DFT results

Crystal, Symmetry, System, Functional, Result
stannite InZn2CuS4, "I-42m, No. 121", at a temperature of 300 K, r²SCAN, median mean free path of heat-carrying phonons 240 nm; median group speed of heat-conducting phonon modes 2.6 km s⁻¹; median phonon scattering time for heat-carrying modes 89 ps
calcium bismuth oxide (CaBiO3), "R3, No. 146", -, r²SCAN, mean on-site interatomic force constant (IFC) for Ca 129 N/m; mean on-site interatomic force constant (IFC) for Bi 312 N/m; mean on-site interatomic force constant (IFC) for O 141 N/m
3R-CuLaO2, -, at a temperature of 300 K, r²SCAN, κL 15 W/mK; isotopically pure lattice thermal conductivity 15 W/mK; lattice thermal conductivity κL for 100 nm grains 6.3 W/mK; lattice heat diffusivity 7.6 mm²/s; volumetric heat capacity at constant volume 1.93 MJ/(m³ K); anharmonic phonon linewidth as a percentage of phonon frequency (weighted by heat capacity) 2.6
intermetallic Pd4Au3In, "I4/mmm, No. 139", -, r²SCAN, electrical resistivity at 300 K 4.9 uOhm cm
sodium plutonium oxide (Na5PuO6), "C2/m, No. 12", -, r²SCAN and HSE06, maximum polar-mode LO frequency ωLO 676 cm⁻¹
strontium calcium manganese oxide (Sr3CaMnO6), "R-3c, No. 167", -, r²SCAN+U, phonon free energy Fph(50 K) 56 meV/atom; phonon free energy Fph(100 K) 55 meV/atom; phonon free energy Fph(200 K) 45 meV/atom; phonon free energy Fph(298 K) 27 meV/atom; phonon free energy Fph(600 K) -66 meV/atom; phonon free energy Fph(1000 K) -247 meV/atom
rhombohedral gadolinium chromium borate, -, at a temperature of 300 K, r²SCAN+U, third-order force as a percentage of the second-order force for classical thermal displacements 12; four-phonon scattering as a percentage of all scattering of heat-carrying phonons 13; Wigner coherence term as a percentage of total κL 6
calcium lanthanum selenide (CaLa2Se4), "P2/m, No. 10", -, r²SCAN+rVV10, root-mean-square displacement of Ca along one axis at 298 K 0.107 Å; root-mean-square displacement of La along one axis at 298 K 0.098 Å; root-mean-square displacement of Se along one axis at 298 K 0.102 Å